First-principles data

compound; system; functional; result
Sc-doped wurtzite Zn0.67Mg0.33O with Sc on 12.5% of cation sites and charge-compensating vacancies on 6.25% of cation sites; stress-free, Zn23Mg16Sc6O48 SQS supercell, one configuration; r2SCAN+rVV10; "mean Born effective charge of Zn (perpendicular to c) 2.01 e; mean Born effective charge of Zn (along c) 2.04 e; mean Born effective charge of Mg (perpendicular to c) 1.89 e; mean Born effective charge of Mg (along c) 2.05 e; mean Born effective charge of Sc (perpendicular to c) 3.14 e; mean Born effective charge of Sc (along c) 3.42 e"
wurtzite ZnO with Cd on 8.33% of the cation sites; (0001) film at -2% biaxial strain, one quasi-random Zn44Cd4O48 cell; r2SCAN+rVV10; "mean Born effective charge of Zn (perpendicular to c) 2.07 e; mean Born effective charge of Zn (along c) 2.18 e; mean Born effective charge of Cd (perpendicular to c) 2.18 e; mean Born effective charge of Cd (along c) 2.28 e; mean Born effective charge of O (perpendicular to c) -2.08 e; mean Born effective charge of O (along c) -2.19 e"